Q: What does DFT (r2SCAN) give for tetragonal Ta₅Zn (P4/mmm, tetragonal)?
A: The D(EF) is 0.88 per eV per atom.

Q: What does r2SCAN+U give for orthorhombic CsLuFeO₃ (Cmcm, orthorhombic)?
A: The density of states effective mass for electrons is 0.77 m₀, the effective conduction band density of states (300 K) is 1.7e+19 per cm³, the spacing of the two lowest conduction bands in the spin channel of the CBM is 0.15 eV, the mh* is 2.8 m₀, the hole DOS effective mass is 4.8 m₀ and the effective density of states in the valence band at 300 K is 2.6e+20 per cm³.